compound, case, theory, remark, result
(0001) surface of β-Si₃N₄ bearing 6.0 NH₂ and 6.0 NH per square nanometer, "band of the scissor of CH2 bonded to two C (2 modes per cell) at the reacting site after the step Ru(chd)(CO)3 → Ru(chd)(CO)2* + CO (chd = 1,3-cyclohexadiene), simulation cell of 1.5 nm²", r2SCAN+rVV10, not checked against measurements; the product may have lower forms, out-of-plane IR intensity per cell 1.3 km/mol
α-cristobalite SiO2(101) with 4.9 single silanols per nm², "band of the symmetric Si-C stretch of CH3 bonded to Si (mixed with the Si-O stretch of O bonded to C and Si; motion of the slab's own bonds; one mode per cell) at the reacting site after the step O-H* + SiMe3(OMe) → O-SiMe2(OMe)* + CH4, 1.6 nm² cell", DFT-PBEsol, "not checked against measurements; the product may have lower forms; less sure, as it couples to atoms that were held", out-of-plane IR intensity per cell 2.0 km/mol
amorphous InGaZnO₄ slab bearing 6.9 OH per square nanometer of surface, "band of the rock of CH3 bonded to N (mixed with the antisymmetric N-C stretch of CH3 bonded to N; the 4th highest in wavenumber of 4 such; one mode per cell) at the reacting site before the step O-H* + O-SiMe2(NMe2)* → (O)2SiMe2* + HNMe2 (earlier: SiMe2(NMe2)2 binds at O-H and loses NMe2 as HNMe2), simulation cell of 1.2 nm²", r2SCAN+rVV10, "not checked against measurements; one small patch, and a learned potential made the glass", out-of-plane IR intensity per cell 0.6 km/mol
2×1-reconstructed (100) face of silicon with one hydrogen atom chemisorbed on every dimer atom, "band of the bend of CH bonded to two C (the 9th highest in wavenumber of 9 such; one mode per cell) at the reacting site after the step Si-H* + SiPh(OMe)3 → Si-SiPh(OMe)2* + MeOH, simulation cell of 1.2 nm²", DFT-PBEsol, "not checked against measurements; the product may have lower forms; rough, from few k-points", IR intensity per cell summed over both in-plane directions 36 km/mol
bare Mo(110), "band of the rock of CH3 bonded to C (mixed with the wag of CH2 bonded to C and three Mo; C-C stretch of CH3 bonded to C; the higher in wavenumber of 2 such; one mode per cell) at the reacting site before the step Et* → CH2=CH2* + H* (earlier: Et is adsorbed alone), 1.1 nm² cell", rev-vdW-DF2, not checked against measurements, out-of-plane IR intensity per cell 0.0 km/mol
pristine Rh(111), "band of the symmetric C-H stretch of CH2 bonded to C and Zn (mixed with the antisymmetric C-H stretch of CH3 bonded to C; one mode per cell) at the reacting site after the step ZnEt2 → ZnEt* + Et*, simulation cell of 1.0 nm²", rev-vdW-DF2, not checked against measurements; the product may have lower forms, out-of-plane IR intensity per cell 3.4 km/mol
(10-10) face of AlN whose topmost Al atoms each carry one OH and whose topmost N atoms each carry one H, "band of the O-H stretch of weakly hydrogen-bonded OH bonded to Al (one mode per cell) at the reacting site after the step O-H* + SiMe3(NMe2) → O-SiMe3* + HNMe2, simulation cell of 0.9 nm²", DFT-PBEsol, not checked against measurements; the product may have lower forms, out-of-plane IR intensity per cell 74 km/mol
pristine Ir(111), "band of the bend of CH bonded to two C and Pt (mixed with the bend of CH bonded to two C and Ir; C-C stretch of CH bonded to two C and Pt; the 2nd highest in wavenumber of 4 such; one mode per cell) at the reacting site after the step Pt(MeCp)Me3 → Pt(MeCp)Me2* + Me*, simulation cell of 1.0 nm²", r2SCAN+rVV10, "not checked against measurements; other bonds also changed, which the equation doesn't show; the product may have lower forms", out-of-plane IR intensity per cell 0.0 km/mol
hydroxylated m-HfO₂(-111) with 2.3 terminal and 2.3 bridging OH groups per nm², "band of the Hf-O stretch of OH bonded to Hf (mixed with the motion of the slab's own bonds; one mode per cell) at the reacting site before the step O-H* + Ru(EtCp)(dmpd) → O-Ru(EtCp)* + Hdmpd (dmpd = 2,4-dimethylpentadienyl), simulation cell of 1.3 nm²", r2SCAN+rVV10, "not checked against measurements; less sure, as it couples to atoms that were held", out-of-plane IR intensity per cell 2.5 km/mol
surface-hydroxylated α-Al₂O₃(0001) with bridge-bonded OH at an areal density of 15.3 nm⁻², "band of the O-H stretch of OH bonded to two Al (the higher in wavenumber of 2 such; 2 modes per cell) at the reacting site before the step O-H* + Ru(EtCp)2 → O-Ru(EtCp)* + EtCpH, simulation cell of 1.4 nm²", DFT-PBEsol, "not checked against measurements; rough, from few k-points", IR intensity per cell summed over both in-plane directions 9.3 km/mol
clean Ge(001)-(2×1) surface, "band of the bend of GeH bonded to three Ge (2 modes per cell) at the reacting site after the step SiH3CH3(g) → SiH2CH3* + H* (at the two atoms of one dimer (bare Ge and bare Ge)), simulation cell of 2.6 nm²", r2SCAN+rVV10, not checked against measurements; the product may have lower forms, out-of-plane IR intensity per cell 0.4 km/mol
"GaN(10-10), clean surface", "band of the antisymmetric Ga-N stretch of N bonded to three Ga and Hf (mixed with the symmetric Hf-N stretch of N bonded to three Ga and Hf; the highest in wavenumber of 3 such; one mode per cell) at the reacting site after the step Hf(NMe2)4 → Hf(NMe2)3* + NMe2*, simulation cell of 1.0 nm²", r2SCAN+rVV10, not checked against measurements; the product may have lower forms, out-of-plane IR intensity per cell 36 km/mol